Task: estimate the DFT (r2SCAN) result for Mo6NiSe8 in P1.
Answer: average Bader charge of Ni 0.27 e, average Bader charge of Mo 0.84 e and average Bader charge of Se -0.66 e

Task: estimate the DFT (r2SCAN) result for Nb4Sb4Ta in I4/m.
Answer: shortest Nb–Sb distance 2.80 Å and shortest Ta–Nb distance 2.96 Å

Task: estimate the DFT (r2SCAN) result for Co6Si6Ti in P6/mmm.
Answer: real dielectric function ε1(633 nm) 3.7 and imaginary relative permittivity (2nk) at 633 nm 14

Task: estimate the r²SCAN+rVV10 result for PdSSe in P2_12_12_1.
Answer: enthalpy of formation -0.32 eV per atom

Q: What does hybrid DFT (HSE06) give for brucite Mg(OH)2 in P-3m1?
A: The calculated smallest valence-to-conduction band separation at the same k-point is 6.45 eV and the calculated Eg^SOC is 6.44 eV.

Q: What does DFT (r2SCAN) give for Mn2NiIr9 in P4/mmm?
A: The nearest-neighbour Ir–Ir distance is 2.68 Å, the shortest Mn–Ir distance is 2.68 Å and the shortest Ni–Ir distance is 2.68 Å.

Q: What does DFT (r2SCAN) give for BiScNbO6 in P42nm?
A: The calculated energy gap is 0.00 eV.

Task: estimate the r²SCAN+U result for MgFeTi4O10 in Amm2.
Answer: T_ord (mean field) 51 K and Curie–Weiss temperature -42 K

Task: estimate the DFT (r2SCAN) result for AuMg8Pt2 in Immm.
Answer: average Bader charge of Mg 1.50 e, average Bader charge of Pt -4.13 e and average Bader charge of Au -3.71 e

Q: What does r²SCAN+rVV10 give for C10H15NO in P2_1?
A: The pressure coefficient of the band gap dE_g/dP is 81.7 meV/GPa, the calculated hydrostatic deformation potential of the gap (dE_g/dlnV) is -0.93 eV, the calculated V(∂Eg^dir/∂V) is -0.60 eV and the bulk modulus under hydrostatic loading is 11.3 GPa.

Task: estimate the r²SCAN+rVV10 result for PdSe4Te2 in Cmmm.
Answer: interband imaginary permittivity ε″ at 3 eV 7.9 and interband imaginary permittivity ε″ at 5 eV 2.0

Q: What does DFT (r2SCAN) give for ScZnGa in P63/mmc?
A: The L* (CIELAB colour) is 73, the redness (a*) is 1, the b* value is 5 and the CIE 1976 a,b chroma is 5.